Relaxed structures from a DFT study of the etch step (*O)2SiF2 + HF(g) + HF(g) → (*O)SiF3 + *OH + HF(g) (HF breaking the Si-O back bond, with a second HF as the proton's relay; once the site has reacted with 1 HF) on α-cristobalite SiO2(101) with 4.9 NH2 per nm²

They can include metastable forms, forms that only their symmetry keeps from distorting, and reference structures, such as a clean host or a free molecule. Many lattices were held, and may come from another functional. Learned potentials proposed many of the starting structures, and made any amorphous part.

A slab (4 F, 25 H, 7 N, 56 O and 32 Si atoms), relaxed in r2SCAN+rVV10 with the first 40 atoms held:
124
Lattice="12.8567 0 0 -2.0524 12.6918 0 0 0 25" pbc="T T F"
H 7.08 2.814 6
H 3.353 5.987 6
H -0.375 9.16 6
H 8.755 12.333 6
H 1.73 0.184 6.474
H 10.859 3.357 6.474
H 7.132 6.53 6.474
H 3.405 9.703 6.474
O 5.86 1.102 7.332
O 2.133 4.275 7.332
O 11.262 7.448 7.332
O 7.535 10.621 7.332
Si 6.589 2.542 7.355
Si 2.862 5.715 7.355
Si -0.866 8.888 7.355
Si 8.264 12.061 7.355
Si 2.254 0.295 7.843
O 9.267 0.518 7.774
Si 11.383 3.467 7.843
O 5.539 3.691 7.774
Si 7.656 6.64 7.843
O 1.812 6.864 7.774
Si 3.929 9.813 7.843
O 10.941 10.037 7.774
O 0 2.816 7.898
O 9.129 5.989 7.898
O 5.402 9.162 7.898
O 1.675 12.335 7.898
Si 5.232 0.017 8.345
O 2.383 1.84 8.29
Si 1.505 3.19 8.345
O 11.512 5.013 8.29
Si 10.634 6.363 8.345
O 7.785 8.186 8.29
Si 6.907 9.536 8.345
O 4.058 11.358 8.29
O 7.806 2.577 8.414
O 4.078 5.75 8.414
O 0.351 8.923 8.414
O 9.481 12.096 8.414
Si 5.379 4.894 8.848
Si 10.779 11.238 8.848
Si 9.107 1.719 8.852
O 10.409 2.676 8.864
O 6.683 5.846 8.867
Si 1.648 8.062 8.852
O 2.954 9.024 8.874
O -0.771 12.192 8.868
O 5.236 0.642 9.846
O 1.524 3.846 9.812
O 10.673 7.003 9.821
O 6.921 10.164 9.829
O 8.926 1.143 10.348
O 5.183 4.311 10.344
O 1.448 7.46 10.335
O 10.579 10.654 10.337
Si 4.69 0.399 11.345
O 0.166 2.181 11.324
Si 0.914 3.611 11.281
O 9.279 5.384 11.344
Si 10.074 6.794 11.301
O 5.698 8.326 11.262
Si 6.333 9.823 11.294
H 4.257 10.614 11.43
O 2.089 11.579 11.434
O -0.114 4.794 11.644
O 9.06 8.003 11.631
O 3.52 1.47 11.715
O 5.147 10.856 11.717
Si 9.517 1.342 11.841
Si 5.775 4.42 11.846
Si 2.05 7.617 11.831
Si -1.681 10.831 11.83
O 7.253 3.786 11.937
O 3.522 6.955 11.911
O -0.194 10.199 11.906
O 10.976 0.676 11.991
O 9.65 2.905 12.242
O 2.198 9.174 12.231
O -1.553 12.387 12.246
O 2.161 3.662 12.317
O 5.868 0.669 12.41
Si 12.505 1.064 12.382
Si 8.757 4.252 12.376
O 5.857 5.938 12.385
O 11.286 6.821 12.372
Si 5.04 7.334 12.363
O 7.528 9.97 12.366
Si 1.308 10.527 12.424
Si 3.412 2.731 12.723
O 4.771 3.582 12.808
Si -0.282 5.932 12.798
Si 8.852 9.126 12.792
O 8.519 0.582 12.861
O 1.054 6.852 12.854
O 10.175 10.07 12.852
Si 7.047 0.545 13.478
N -0.052 1.682 13.943
N 5.201 8.064 13.896
N 8.93 4.871 13.951
H 4.93 9.037 13.985
N 1.262 11.082 14
H 8.732 5.858 14.1
H -0.334 2.636 14.155
N -0.522 5.191 14.313
N 8.612 8.392 14.307
H 2.109 1.803 14.376
N 3.072 2.175 14.353
F 4.813 11.945 14.358
F 6.921 1.777 14.465
H 11.357 5.023 14.541
H 0.406 11.193 14.523
H 2.031 11.533 14.477
H 7.646 8.321 14.608
H 12.667 1.08 14.746
H 8.569 4.322 14.72
H 4.873 7.552 14.704
H 3.801 1.298 14.978
H 3.069 2.97 14.991
H -0.041 5.584 15.11
H 9.22 8.638 15.075
F 4.275 0.535 15.658
H 2.913 0.1 16.132
F -0.082 12.608 16.241

A slab (2 F, 23 H, 7 N, 56 O and 32 Si atoms), relaxed in r2SCAN+rVV10 with the first 40 atoms held:
120
Lattice="12.8567 0 0 -2.0524 12.6918 0 0 0 25" pbc="T T F"
H 7.08 2.814 6
H 3.353 5.987 6
H -0.375 9.16 6
H 8.755 12.333 6
H 1.73 0.184 6.474
H 10.859 3.357 6.474
H 7.132 6.53 6.474
H 3.405 9.703 6.474
O 5.86 1.102 7.332
O 2.133 4.275 7.332
O 11.262 7.448 7.332
O 7.535 10.621 7.332
Si 6.589 2.542 7.355
Si 2.862 5.715 7.355
Si -0.866 8.888 7.355
Si 8.264 12.061 7.355
Si 2.254 0.295 7.843
O 9.267 0.518 7.774
Si 11.383 3.467 7.843
O 5.539 3.691 7.774
Si 7.656 6.64 7.843
O 1.812 6.864 7.774
Si 3.929 9.813 7.843
O 10.941 10.037 7.774
O 0 2.816 7.898
O 9.129 5.989 7.898
O 5.402 9.162 7.898
O 1.675 12.335 7.898
Si 5.232 0.017 8.345
O 2.383 1.84 8.29
Si 1.505 3.19 8.345
O 11.512 5.013 8.29
Si 10.634 6.363 8.345
O 7.785 8.186 8.29
Si 6.907 9.536 8.345
O 4.058 11.358 8.29
O 7.806 2.577 8.414
O 4.078 5.75 8.414
O 0.351 8.923 8.414
O 9.481 12.096 8.414
Si 9.104 1.72 8.85
O 10.408 2.673 8.866
Si 5.377 4.892 8.852
O 6.682 5.845 8.866
Si 1.648 8.065 8.853
O 2.956 9.023 8.876
Si 10.779 11.239 8.851
O -0.77 12.19 8.867
O 5.276 0.649 9.832
O 1.534 3.822 9.826
O 10.667 6.997 9.824
O 6.921 10.155 9.833
O 8.897 1.144 10.344
O 5.172 4.313 10.346
O 10.571 10.675 10.349
O 1.442 7.505 10.354
Si 4.641 0.409 11.293
O 0.116 2.176 11.312
Si 0.915 3.582 11.293
O 9.247 5.377 11.329
Si 10.058 6.779 11.298
O 5.712 8.302 11.269
Si 6.338 9.803 11.296
H 4.289 10.669 11.331
O 1.989 11.599 11.32
O 3.504 1.514 11.599
O -0.096 4.792 11.634
O 9.053 7.995 11.633
O 5.152 10.834 11.73
Si 9.473 1.341 11.839
Si -1.702 10.858 11.848
Si 5.729 4.392 11.863
O 3.499 6.997 11.936
Si 2.023 7.644 11.859
O -0.209 10.25 11.921
O 10.922 0.655 11.987
O 7.22 3.777 11.956
O 9.619 2.902 12.241
O 2.153 9.193 12.322
O -1.602 12.411 12.289
O 5.804 0.593 12.398
Si 12.441 1.084 12.386
O 2.113 3.579 12.38
Si 8.726 4.251 12.369
O 5.806 5.912 12.41
O 11.262 6.788 12.376
Si 5.03 7.328 12.373
O 7.519 9.957 12.381
Si 1.304 10.575 12.403
Si 3.384 2.65 12.77
O 4.74 3.535 12.811
Si -0.292 5.914 12.794
Si 8.851 9.117 12.795
O 8.461 0.602 12.865
O 1.029 6.857 12.865
O 10.163 10.069 12.857
Si 6.985 0.495 13.456
N -0.202 1.746 13.941
N 8.911 4.883 13.941
N 5.211 8.071 13.902
H 4.982 9.057 13.965
N 1.377 11.182 13.982
H -0.385 2.739 14.075
H 8.716 5.872 14.078
H 1.187 12.166 14.146
N 3.16 1.917 14.288
N -0.549 5.173 14.306
N 8.615 8.379 14.311
F 4.796 11.887 14.345
F 6.792 1.684 14.49
H 2.196 1.825 14.59
H 11.33 5.063 14.56
H 7.65 8.298 14.611
H 2.133 10.869 14.573
H 12.319 1.22 14.736
H 8.535 4.345 14.711
H 4.842 7.585 14.708
H 3.772 2.178 15.047
H 0.001 5.477 15.095
H 9.225 8.622 15.076

A slab (4 F, 25 H, 7 N, 56 O and 32 Si atoms), relaxed in r2SCAN+rVV10 with the first 40 atoms held:
124
Lattice="12.8567 0 0 -2.0524 12.6918 0 0 0 25" pbc="T T F"
H 7.08 2.814 6
H 3.353 5.987 6
H -0.375 9.16 6
H 8.755 12.333 6
H 1.73 0.184 6.474
H 10.859 3.357 6.474
H 7.132 6.53 6.474
H 3.405 9.703 6.474
O 5.86 1.102 7.332
O 2.133 4.275 7.332
O 11.262 7.448 7.332
O 7.535 10.621 7.332
Si 6.589 2.542 7.355
Si 2.862 5.715 7.355
Si -0.866 8.888 7.355
Si 8.264 12.061 7.355
Si 2.254 0.295 7.843
O 9.267 0.518 7.774
Si 11.383 3.467 7.843
O 5.539 3.691 7.774
Si 7.656 6.64 7.843
O 1.812 6.864 7.774
Si 3.929 9.813 7.843
O 10.941 10.037 7.774
O 0 2.816 7.898
O 9.129 5.989 7.898
O 5.402 9.162 7.898
O 1.675 12.335 7.898
Si 5.232 0.017 8.345
O 2.383 1.84 8.29
Si 1.505 3.19 8.345
O 11.512 5.013 8.29
Si 10.634 6.363 8.345
O 7.785 8.186 8.29
Si 6.907 9.536 8.345
O 4.058 11.358 8.29
O 7.806 2.577 8.414
O 4.078 5.75 8.414
O 0.351 8.923 8.414
O 9.481 12.096 8.414
Si 9.107 1.72 8.849
Si 5.378 4.894 8.85
Si 10.778 11.238 8.848
O 10.409 2.676 8.864
O 6.683 5.845 8.867
Si 1.648 8.063 8.853
O 2.953 9.025 8.875
O -0.771 12.192 8.867
O 1.533 3.856 9.808
O 10.669 7 9.823
O 6.924 10.167 9.826
O 5.239 0.62 9.854
O 8.92 1.14 10.34
O 5.181 4.315 10.349
O 1.45 7.467 10.34
O 10.576 10.657 10.338
O 0.176 2.191 11.309
Si 0.903 3.63 11.267
Si 10.06 6.804 11.302
O 5.677 8.355 11.273
Si 6.324 9.847 11.291
Si 4.715 0.433 11.368
O 9.259 5.399 11.353
H 4.245 10.611 11.463
O 2.081 11.632 11.543
O -0.131 4.81 11.616
O 9.057 8.025 11.621
O 3.543 1.524 11.682
O 5.141 10.889 11.691
Si 9.51 1.345 11.831
Si 2.037 7.628 11.841
Si -1.68 10.84 11.829
Si 5.769 4.441 11.854
O 3.512 6.974 11.933
O -0.197 10.197 11.895
O 10.975 0.684 11.967
O 7.241 3.796 11.952
O 9.646 2.912 12.219
O -1.554 12.402 12.233
O 2.135 3.687 12.325
O 2.168 9.183 12.257
O 5.902 0.729 12.411
Si 12.498 1.074 12.357
Si 8.75 4.254 12.38
O 5.859 5.963 12.373
O 11.269 6.827 12.377
Si 5.034 7.355 12.374
O 7.523 9.992 12.361
Si 1.288 10.544 12.465
Si 3.401 2.77 12.696
O 4.748 3.627 12.823
Si -0.299 5.933 12.787
Si 8.846 9.145 12.786
O 8.532 0.578 12.852
O 1.037 6.853 12.856
O 10.172 10.087 12.856
Si 7.065 0.565 13.499
N -0.085 1.714 13.925
N 5.208 8.071 13.911
N 8.939 4.858 13.96
H 4.936 9.042 14.017
N 1.175 11.108 14.039
H -0.344 2.689 14.076
H 8.736 5.843 14.113
H 2.041 1.817 14.324
N 3.027 2.124 14.301
N -0.542 5.163 14.288
N 8.6 8.403 14.296
F 4.885 11.94 14.347
F 7.024 1.809 14.474
H 11.335 5.013 14.523
H 1.864 11.709 14.489
H 3.744 1.284 14.636
H 7.63 8.311 14.581
H 12.446 1.16 14.708
H 8.562 4.305 14.72
H 4.902 7.546 14.719
H 0.59 10.636 14.711
H 3.17 2.811 15.046
H -0.034 5.507 15.09
H 9.189 8.656 15.075
F 4.669 0.539 15.154
H 4.884 1.695 16.072
F 4.773 2.551 16.515

A slab (2 F, 23 H, 7 N, 56 O and 32 Si atoms), relaxed in r2SCAN+rVV10 with the first 40 atoms held:
120
Lattice="12.8567 0 0 -2.0524 12.6918 0 0 0 25" pbc="T T F"
H 7.08 2.814 6
H 3.353 5.987 6
H -0.375 9.16 6
H 8.755 12.333 6
H 1.73 0.184 6.474
H 10.859 3.357 6.474
H 7.132 6.53 6.474
H 3.405 9.703 6.474
O 5.86 1.102 7.332
O 2.133 4.275 7.332
O 11.262 7.448 7.332
O 7.535 10.621 7.332
Si 6.589 2.542 7.355
Si 2.862 5.715 7.355
Si -0.866 8.888 7.355
Si 8.264 12.061 7.355
Si 2.254 0.295 7.843
O 9.267 0.518 7.774
Si 11.383 3.467 7.843
O 5.539 3.691 7.774
Si 7.656 6.64 7.843
O 1.812 6.864 7.774
Si 3.929 9.813 7.843
O 10.941 10.037 7.774
O 0 2.816 7.898
O 9.129 5.989 7.898
O 5.402 9.162 7.898
O 1.675 12.335 7.898
Si 5.232 0.017 8.345
O 2.383 1.84 8.29
Si 1.505 3.19 8.345
O 11.512 5.013 8.29
Si 10.634 6.363 8.345
O 7.785 8.186 8.29
Si 6.907 9.536 8.345
O 4.058 11.358 8.29
O 7.806 2.577 8.414
O 4.078 5.75 8.414
O 0.351 8.923 8.414
O 9.481 12.096 8.414
Si 9.104 1.719 8.849
O 10.409 2.673 8.866
Si 5.377 4.892 8.852
O 6.682 5.845 8.866
Si 1.647 8.065 8.854
O 2.955 9.024 8.876
Si 10.778 11.238 8.85
O -0.77 12.189 8.868
O 5.279 0.639 9.836
O 1.539 3.824 9.825
O 10.667 7 9.824
O 6.92 10.162 9.83
O 8.899 1.143 10.343
O 5.173 4.315 10.347
O 10.565 10.671 10.345
O 1.441 7.501 10.353
Si 4.655 0.439 11.306
O 0.131 2.176 11.313
Si 0.917 3.589 11.291
O 9.237 5.39 11.328
Si 10.053 6.788 11.296
O 5.685 8.337 11.273
Si 6.329 9.83 11.294
H 4.275 10.678 11.38
O 1.982 11.64 11.386
O 3.527 1.561 11.581
O -0.101 4.795 11.624
O 9.052 8.007 11.629
O 5.157 10.878 11.718
Si 9.48 1.351 11.835
Si -1.703 10.852 11.843
Si 5.731 4.414 11.864
O 3.492 7.01 11.948
Si 2.013 7.65 11.86
O -0.218 10.22 11.913
O 10.929 0.663 11.983
O 7.217 3.787 11.964
O 9.626 2.916 12.223
O 2.126 9.2 12.321
O -1.597 12.406 12.277
O 5.816 0.632 12.409
Si 12.45 1.082 12.381
O 2.11 3.599 12.384
Si 8.726 4.258 12.367
O 5.816 5.94 12.389
O 11.255 6.789 12.377
Si 5.024 7.348 12.376
O 7.52 9.976 12.371
Si 1.285 10.588 12.418
Si 3.39 2.679 12.766
O 4.734 3.58 12.825
Si -0.299 5.912 12.788
Si 8.843 9.127 12.79
O 8.472 0.624 12.869
O 1.019 6.859 12.866
O 10.16 10.075 12.862
Si 6.998 0.516 13.468
N -0.192 1.74 13.94
N 8.919 4.881 13.942
N 5.216 8.075 13.911
H 4.941 9.047 14
N 1.397 11.248 13.967
H -0.367 2.736 14.065
H 8.723 5.87 14.084
H 1.306 12.251 14.105
N 3.171 1.912 14.269
N -0.555 5.161 14.296
N 8.596 8.386 14.304
F 4.827 11.912 14.355
F 6.811 1.713 14.496
H 2.205 1.803 14.561
H 11.324 5.048 14.551
H 7.623 8.297 14.58
H 12.295 1.224 14.728
H 8.538 4.34 14.707
H 4.884 7.558 14.714
H 1.098 10.734 14.781
H 3.77 2.179 15.037
H -0.002 5.457 15.087
H 9.176 8.661 15.082

A slab (4 F, 25 H, 7 N, 56 O and 32 Si atoms), relaxed in r2SCAN+rVV10 with the first 40 atoms held:
124
Lattice="12.8567 0 0 -2.0524 12.6918 0 0 0 25" pbc="T T F"
H 7.08 2.814 6
H 3.353 5.987 6
H -0.375 9.16 6
H 8.755 12.333 6
H 1.73 0.184 6.474
H 10.859 3.357 6.474
H 7.132 6.53 6.474
H 3.405 9.703 6.474
O 5.86 1.102 7.332
O 2.133 4.275 7.332
O 11.262 7.448 7.332
O 7.535 10.621 7.332
Si 6.589 2.542 7.355
Si 2.862 5.715 7.355
Si -0.866 8.888 7.355
Si 8.264 12.061 7.355
Si 2.254 0.295 7.843
O 9.267 0.518 7.774
Si 11.383 3.467 7.843
O 5.539 3.691 7.774
Si 7.656 6.64 7.843
O 1.812 6.864 7.774
Si 3.929 9.813 7.843
O 10.941 10.037 7.774
O 0 2.816 7.898
O 9.129 5.989 7.898
O 5.402 9.162 7.898
O 1.675 12.335 7.898
Si 5.232 0.017 8.345
O 2.383 1.84 8.29
Si 1.505 3.19 8.345
O 11.512 5.013 8.29
Si 10.634 6.363 8.345
O 7.785 8.186 8.29
Si 6.907 9.536 8.345
O 4.058 11.358 8.29
O 7.806 2.577 8.414
O 4.078 5.75 8.414
O 0.351 8.923 8.414
O 9.481 12.096 8.414
Si 5.379 4.895 8.845
Si 9.102 1.719 8.851
O 10.407 2.671 8.864
O 6.682 5.847 8.866
Si 1.648 8.065 8.854
O 2.956 9.024 8.875
Si 10.779 11.238 8.85
O -0.768 12.189 8.867
O 5.28 0.644 9.835
O 1.551 3.803 9.839
O 10.663 6.991 9.829
O 6.92 10.159 9.831
O 8.867 1.146 10.34
O 5.174 4.313 10.337
O 10.582 10.658 10.342
O 1.441 7.509 10.356
Si 4.658 0.395 11.294
O 0.057 2.191 11.283
Si 0.891 3.573 11.295
O 9.224 5.381 11.33
Si 10.048 6.776 11.304
O 5.673 8.332 11.264
Si 6.323 9.821 11.291
H 4.269 10.661 11.345
O 2.046 11.572 11.349
O 3.498 1.486 11.588
O -0.069 4.82 11.625
O 9.051 8.001 11.635
O 5.142 10.868 11.705
Si 9.466 1.339 11.829
Si 5.733 4.42 11.849
Si -1.723 10.87 11.848
O 10.906 0.641 11.935
O 3.489 6.995 11.945
Si 2.015 7.648 11.864
O 7.207 3.778 11.968
O -0.227 10.26 11.97
O 9.608 2.9 12.23
O 2.148 9.203 12.316
O -1.61 12.425 12.255
O 5.795 0.629 12.414
Si 12.413 1.089 12.374
O 2.076 3.524 12.415
Si 8.721 4.25 12.376
O 5.816 5.939 12.386
O 11.245 6.77 12.39
Si 5.019 7.345 12.374
O 7.503 9.959 12.378
Si 1.29 10.58 12.411
Si 3.392 2.653 12.716
O 4.704 3.588 12.783
Si -0.297 5.916 12.81
Si 8.835 9.121 12.798
O 8.458 0.603 12.867
O 1.015 6.875 12.87
O 10.142 10.084 12.856
Si 6.989 0.494 13.458
N -0.264 1.716 13.916
N 8.909 4.879 13.943
N 5.209 8.072 13.905
N 1.323 11.327 13.945
H 4.981 9.056 13.991
H -0.376 2.694 14.148
H 8.721 5.867 14.096
H 3.145 0.88 14.197
N 3.332 1.887 14.291
N -0.551 5.181 14.309
N 8.604 8.388 14.314
F 4.758 11.875 14.324
F 6.776 1.667 14.51
H 0.51 11.285 14.549
H 2.168 11.252 14.497
H 11.351 5.067 14.627
H 7.638 8.3 14.611
H -0.099 1.13 14.72
H 4.245 1.962 14.737
H 8.592 4.33 14.731
H 4.869 7.573 14.716
H 0.117 5.227 15.061
H 9.202 8.655 15.081
H 2.439 2.244 15.269
F -0.726 12.628 15.996
F 1.787 2.331 16.124
H 1.485 0.877 16.165

A slab (2 F, 23 H, 7 N, 56 O and 32 Si atoms), relaxed in r2SCAN+rVV10 with the first 40 atoms held:
120
Lattice="12.8567 0 0 -2.0524 12.6918 0 0 0 25" pbc="T T F"
H 7.08 2.814 6
H 3.353 5.987 6
H -0.375 9.16 6
H 8.755 12.333 6
H 1.73 0.184 6.474
H 10.859 3.357 6.474
H 7.132 6.53 6.474
H 3.405 9.703 6.474
O 5.86 1.102 7.332
O 2.133 4.275 7.332
O 11.262 7.448 7.332
O 7.535 10.621 7.332
Si 6.589 2.542 7.355
Si 2.862 5.715 7.355
Si -0.866 8.888 7.355
Si 8.264 12.061 7.355
Si 2.254 0.295 7.843
O 9.267 0.518 7.774
Si 11.383 3.467 7.843
O 5.539 3.691 7.774
Si 7.656 6.64 7.843
O 1.812 6.864 7.774
Si 3.929 9.813 7.843
O 10.941 10.037 7.774
O 0 2.816 7.898
O 9.129 5.989 7.898
O 5.402 9.162 7.898
O 1.675 12.335 7.898
Si 5.232 0.017 8.345
O 2.383 1.84 8.29
Si 1.505 3.19 8.345
O 11.512 5.013 8.29
Si 10.634 6.363 8.345
O 7.785 8.186 8.29
Si 6.907 9.536 8.345
O 4.058 11.358 8.29
O 7.806 2.577 8.414
O 4.078 5.75 8.414
O 0.351 8.923 8.414
O 9.481 12.096 8.414
Si 9.103 1.72 8.849
Si 1.648 8.062 8.848
O 10.409 2.672 8.866
Si 5.377 4.892 8.851
O 6.681 5.847 8.865
O 2.953 9.025 8.875
Si 10.781 11.239 8.852
O -0.769 12.192 8.867
O 5.251 0.643 9.839
O 1.539 3.831 9.82
O 10.669 6.998 9.825
O 6.92 10.165 9.829
O 8.89 1.146 10.342
O 5.177 4.309 10.341
O 1.44 7.464 10.332
O 10.604 10.668 10.353
Si 4.648 0.463 11.324
O 0.126 2.207 11.323
Si 0.918 3.618 11.289
O 9.241 5.396 11.337
Si 10.057 6.793 11.3
O 5.681 8.338 11.263
Si 6.323 9.83 11.29
H 4.274 10.691 11.346
O 2.04 11.636 11.428
O 3.518 1.565 11.64
O -0.095 4.833 11.605
O 9.059 8.02 11.621
O 5.147 10.876 11.715
Si 9.485 1.352 11.829
Si 2.033 7.631 11.827
O 7.226 3.777 11.949
Si 5.74 4.408 11.855
O 3.504 6.973 11.924
Si -1.702 10.873 11.862
O 10.935 0.668 11.958
O -0.212 10.255 12.011
O 9.629 2.914 12.226
O 2.178 9.198 12.209
O -1.601 12.428 12.279
O 5.832 0.68 12.406
Si 12.445 1.104 12.38
O 2.11 3.647 12.377
Si 8.728 4.257 12.368
O 5.845 5.939 12.367
O 11.253 6.803 12.389
Si 5.03 7.333 12.358
O 7.509 9.974 12.374
Si 1.321 10.565 12.422
Si 3.373 2.724 12.802
O 4.745 3.587 12.817
Si -0.29 5.936 12.786
Si 8.838 9.133 12.788
O 8.491 0.606 12.871
O 1.027 6.888 12.855
O 10.149 10.093 12.866
Si 7.013 0.541 13.457
N -0.226 1.754 13.941
N 8.904 4.877 13.945
N 5.204 8.058 13.896
H 4.943 9.034 13.979
N 1.39 11.159 14.009
H -0.401 2.748 14.074
H 8.702 5.865 14.084
N -0.539 5.187 14.29
N 8.59 8.386 14.297
F 4.76 11.926 14.331
N 3.067 2.162 14.365
H 2.294 11.302 14.438
F 6.854 1.719 14.509
H 2.132 1.79 14.502
H 11.357 5.104 14.603
H 7.621 8.299 14.585
H 12.288 1.228 14.733
H 8.52 4.334 14.708
H 4.852 7.546 14.695
H 0.719 10.833 14.689
H 3.757 1.587 14.826
H 0.108 5.326 15.05
H 9.192 8.617 15.072

A slab (4 F, 25 H, 7 N, 56 O and 32 Si atoms), relaxed in r2SCAN+rVV10 with the first 40 atoms held:
124
Lattice="12.8567 0 0 -2.0524 12.6918 0 0 0 25" pbc="T T F"
H 7.08 2.814 6
H 3.353 5.987 6
H -0.375 9.16 6
H 8.755 12.333 6
H 1.73 0.184 6.474
H 10.859 3.357 6.474
H 7.132 6.53 6.474
H 3.405 9.703 6.474
O 5.86 1.102 7.332
O 2.133 4.275 7.332
O 11.262 7.448 7.332
O 7.535 10.621 7.332
Si 6.589 2.542 7.355
Si 2.862 5.715 7.355
Si -0.866 8.888 7.355
Si 8.264 12.061 7.355
Si 2.254 0.295 7.843
O 9.267 0.518 7.774
Si 11.383 3.467 7.843
O 5.539 3.691 7.774
Si 7.656 6.64 7.843
O 1.812 6.864 7.774
Si 3.929 9.813 7.843
O 10.941 10.037 7.774
O 0 2.816 7.898
O 9.129 5.989 7.898
O 5.402 9.162 7.898
O 1.675 12.335 7.898
Si 5.232 0.017 8.345
O 2.383 1.84 8.29
Si 1.505 3.19 8.345
O 11.512 5.013 8.29
Si 10.634 6.363 8.345
O 7.785 8.186 8.29
Si 6.907 9.536 8.345
O 4.058 11.358 8.29
O 7.806 2.577 8.414
O 4.078 5.75 8.414
O 0.351 8.923 8.414
O 9.481 12.096 8.414
Si 9.105 1.719 8.844
Si 5.371 4.895 8.84
Si 10.78 11.24 8.849
O 10.404 2.679 8.868
O 6.687 5.834 8.871
Si 1.651 8.065 8.853
O 2.955 9.027 8.873
O -0.771 12.193 8.864
O 5.288 0.652 9.831
O 1.551 3.829 9.823
O 6.918 10.149 9.837
O 10.659 6.94 9.854
O 8.906 1.138 10.337
O 5.096 4.315 10.322
O 1.475 7.488 10.348
O 10.587 10.665 10.339
Si 4.688 0.423 11.306
O 0.149 2.187 11.308
Si 0.949 3.592 11.297
O 5.751 8.301 11.304
Si 6.366 9.807 11.32
Si 10.095 6.8 11.359
O 2.03 11.622 11.369
O 9.251 5.407 11.482
H 4.281 10.575 11.485
O 3.545 1.524 11.61
O -0.047 4.803 11.655
O 9.118 8.03 11.676
Si 9.517 1.298 11.819
O 7.193 3.72 11.767
Si 5.703 4.375 11.807
Si 2.076 7.636 11.846
Si -1.652 10.85 11.825
O 5.173 10.832 11.752
O 10.976 0.647 11.938
O 3.559 6.997 11.923
O -0.166 10.213 11.869
O 9.629 2.879 12.229
O -1.528 12.413 12.237
Si 8.659 4.157 12.272
O 2.192 9.191 12.292
O 5.863 0.629 12.397
Si 12.494 1.067 12.362
O 2.149 3.584 12.384
O 5.877 5.877 12.382
O 11.3 6.775 12.434
Si 5.087 7.303 12.4
O 7.568 9.999 12.372
Si 1.332 10.567 12.4
Si 3.411 2.649 12.785
O 4.772 3.536 12.818
Si -0.239 5.913 12.832
Si 8.886 9.166 12.84
O 8.522 0.562 12.853
O 1.084 6.858 12.853
O 10.217 10.101 12.853
Si 7.043 0.515 13.455
N -0.181 1.709 13.929
N 5.286 7.951 13.949
N 8.429 4.59 13.987
N 1.445 11.214 13.95
H 12.393 2.676 14.081
H 7.629 5.225 14.094
H 1.313 12.207 14.116
H 4.961 8.881 14.176
N 3.19 1.92 14.301
N -0.496 5.179 14.338
F 6.921 1.791 14.409
N 8.632 8.57 14.385
F 4.833 11.975 14.413
H 8.177 3.756 14.523
H 2.225 1.803 14.594
H 9.224 5.163 14.611
H 7.703 8.265 14.646
H 12.389 1.138 14.713
H 5.327 7.36 14.767
H 1.247 10.668 14.773
H 0.309 5.033 14.931
H 11.563 5.496 14.89
H 9.339 8.019 14.854
H 3.787 2.187 15.07
F 9.808 5.925 15.478
H 8.462 6.229 15.961
F 7.491 6.312 16.049

A slab (2 F, 23 H, 7 N, 56 O and 32 Si atoms), relaxed in r2SCAN+rVV10 with the first 40 atoms held:
120
Lattice="12.8567 0 0 -2.0524 12.6918 0 0 0 25" pbc="T T F"
H 7.08 2.814 6
H 3.353 5.987 6
H -0.375 9.16 6
H 8.755 12.333 6
H 1.73 0.184 6.474
H 10.859 3.357 6.474
H 7.132 6.53 6.474
H 3.405 9.703 6.474
O 5.86 1.102 7.332
O 2.133 4.275 7.332
O 11.262 7.448 7.332
O 7.535 10.621 7.332
Si 6.589 2.542 7.355
Si 2.862 5.715 7.355
Si -0.866 8.888 7.355
Si 8.264 12.061 7.355
Si 2.254 0.295 7.843
O 9.267 0.518 7.774
Si 11.383 3.467 7.843
O 5.539 3.691 7.774
Si 7.656 6.64 7.843
O 1.812 6.864 7.774
Si 3.929 9.813 7.843
O 10.941 10.037 7.774
O 0 2.816 7.898
O 9.129 5.989 7.898
O 5.402 9.162 7.898
O 1.675 12.335 7.898
Si 5.232 0.017 8.345
O 2.383 1.84 8.29
Si 1.505 3.19 8.345
O 11.512 5.013 8.29
Si 10.634 6.363 8.345
O 7.785 8.186 8.29
Si 6.907 9.536 8.345
O 4.058 11.358 8.29
O 7.806 2.577 8.414
O 4.078 5.75 8.414
O 0.351 8.923 8.414
O 9.481 12.096 8.414
Si 9.104 1.719 8.849
O 10.408 2.674 8.865
Si 5.377 4.892 8.853
O 6.682 5.846 8.866
Si 1.647 8.065 8.854
O 2.955 9.024 8.876
Si 10.778 11.238 8.851
O -0.77 12.189 8.867
O 5.28 0.638 9.836
O 1.542 3.822 9.825
O 10.666 7 9.824
O 6.921 10.164 9.828
O 8.899 1.142 10.342
O 5.175 4.317 10.349
O 10.564 10.67 10.345
O 1.44 7.503 10.354
Si 4.654 0.438 11.305
O 0.126 2.178 11.311
Si 0.918 3.588 11.291
O 9.233 5.393 11.332
Si 10.054 6.788 11.298
O 5.691 8.338 11.275
Si 6.331 9.833 11.292
H 4.276 10.68 11.374
O 1.976 11.639 11.376
O 3.528 1.561 11.584
O -0.097 4.798 11.618
O 9.053 8.009 11.632
O 5.156 10.878 11.716
Si 9.48 1.351 11.835
Si -1.703 10.853 11.842
Si 5.732 4.414 11.866
O 3.494 7.015 11.944
Si 2.012 7.652 11.861
O -0.218 10.22 11.91
O 10.928 0.661 11.983
O 7.219 3.789 11.966
O 9.63 2.917 12.219
O 2.123 9.2 12.326
O -1.595 12.407 12.274
O 5.814 0.625 12.411
Si 12.449 1.082 12.379
O 2.108 3.595 12.387
Si 8.729 4.257 12.369
O 5.816 5.94 12.391
O 11.258 6.788 12.378
Si 5.026 7.35 12.375
O 7.523 9.985 12.366
Si 1.284 10.591 12.415
Si 3.39 2.679 12.769
O 4.736 3.578 12.826
Si -0.297 5.911 12.787
Si 8.842 9.132 12.789
O 8.469 0.628 12.869
O 1.022 6.855 12.866
O 10.161 10.078 12.865
Si 6.996 0.511 13.469
N -0.191 1.739 13.938
N 8.926 4.874 13.946
N 5.215 8.077 13.911
H 4.935 9.049 13.998
N 1.401 11.258 13.959
H -0.376 2.733 14.067
H 8.726 5.86 14.098
H 1.291 12.259 14.1
N 3.169 1.918 14.275
N -0.551 5.156 14.293
N 8.588 8.392 14.303
F 4.834 11.902 14.352
F 6.803 1.702 14.503
H 2.204 1.822 14.575
H 11.33 5.051 14.557
H 7.609 8.289 14.554
H 12.31 1.216 14.727
H 8.558 4.324 14.711
H 4.876 7.561 14.712
H 1.154 10.736 14.785
H 3.782 2.164 15.038
H 0.018 5.428 15.08
H 9.131 8.712 15.091
